SrZn2InGa (I4mm, No. 107), neutral zinc on the strontium site, 25-atom supercell, elemental reference states | DFT (r2SCAN) | formation energy 3.1 eV
Pd5CuSe8 (I-4m2, No. 119), neutral selenium vacancy defect (next to 4 Pd), 28-atom supercell, elemental reference states | PET-OMAD-S (machine-learned potential) | formation energy 1.8 eV
SnSi10C (Pm, No. 6), neutral carbon vacancy defect, 48-atom supercell, elemental reference states | DFT (r2SCAN) | formation energy -1.0 eV
VCo5Zn2 (I4/mmm, No. 139), neutral cobalt vacancy defect (next to 6 Co, 2 V and 4 Zn), 32-atom supercell, elemental reference states | DFT (r2SCAN) (remark: doubtful) | formation energy -1.7 eV
Hf5TaRu6 (Immm), neutral Hf vacancy (site 3 of 3), 24-atom cell, from the pure elements | hybrid DFT (HSE06) (remark: doubtful: it includes the strain energy of another functional's geometry) | formation energy 3.4 eV
Ag3SiTe4 (Pmn21, No. 31), neutral silicon vacancy defect, 32-atom supercell, elemental reference states | DFT (PBEsol) | formation energy 1.7 eV
Zr4GeP2 (P21/m, No. 11), neutral hydrogen in an interstitial position, 28-atom supercell, elemental reference states | r2SCAN+rVV10 | formation energy -0.9 eV
TiNbWRu (Pmmm), neutral Ti-on-Nb antisite, 32-atom cell, from the pure elements | hybrid DFT (HSE06) (remark: doubtful: it includes the strain energy of another functional's geometry) | formation energy -0.1 eV
Y2AuZn (P4/mmm, No. 123), neutral gold on the zinc site, 32-atom supercell, elemental reference states | PET-OMat-S (machine-learned potential) | formation energy -1.0 eV
ZnO (P3m1, No. 156), neutral zinc vacancy defect (site 1 of 6), oxygen-rich, 36 atoms/cell | DFT (r2SCAN) | formation energy 2.8 eV
hexagonal Laves phase Be2W, neutral beryllium vacancy defect (site 2 of 2), tungsten-rich, 36 atoms/cell | PET-OMat-S (machine-learned potential) | formation energy 2.0 eV
Ga6Al2As3Sb5 (Pm, No. 6), neutral arsenic vacancy defect (site 3 of 3), 32-atom supercell, elemental reference states | mBEEF (remark: doubtful: it includes the strain energy of another functional's geometry) | formation energy 4.0 eV